Simulation summary

At the PBEsol level, K substituting for La (12-fold site) in La2Sn5 (space group P2/m) (1 in 8) shows an a of 4.619 Å, a unit-cell parameter b of 4.696 Å, a unit-cell parameter c of 17.70 Å, an average nearest-neighbor distance at the 12-coordinate dopant site of 3.334 Å and a relative change in mean atomic volume of 0.456 %.
At the r2SCAN level, Ta16CaPd15 (space group I4mm) shows an a of 9.322 Å and a unit-cell parameter c of 12.31 Å.
At the r2SCAN level, MgBeCd2Te4 (space group Cm) shows an a of 14.79 Å, a unit-cell parameter b of 4.430 Å and a unit-cell parameter c of 7.785 Å.
According to HSE06, a silicon substitutional on tin (Si_Sn) in Cu2ZnSnS4 (copper zinc tin sulphide) (space group Pmn2_1) (sublattice concentration 1/4) has an a of 7.583 Å, a unit-cell parameter b of 6.629 Å, a unit-cell parameter c of 6.289 Å, an average nearest-neighbor distance at the 4-coordinate dopant site of 2.159 Å and a relative change in mean atomic volume of -2.351 %.
At the r2SCAN level, Pb7SnSe3Te5 (space group P1) shows an a of 4.518 Å, a unit-cell parameter b of 7.818 Å and a unit-cell parameter c of 15.60 Å.
According to r2SCAN, a bismuth substitutional on tin (Bi_Sn) in RhSn2 (space group Fm-3m) (sublattice concentration 1/16) has an a of 6.367 Å, an average nearest-neighbor distance at the 4-coordinate dopant site of 2.813 Å and a relative change in mean atomic volume of 0.994 %.
At the r2SCAN level, a silicon substitutional on carbon (Si_C) (site 2 of 4) in Hf5Ti2C7 (space group C2/m) (sublattice concentration 1/21) shows an a of 5.629 Å, a unit-cell parameter b of 3.250 Å, a unit-cell parameter c of 18.63 Å, an average nearest-neighbor distance at the 6-coordinate dopant site of 2.480 Å and a relative change in mean atomic volume of 2.282 %.
At the r2SCAN level, a palladium substitutional on platinum (Pd_Pt) in YbPtBi (space group F-43m) (sublattice concentration 1/16) shows an a of 6.709 Å, an average nearest-neighbor distance at the 8-coordinate dopant site of 2.907 Å and a relative change in mean atomic volume of -0.004 %.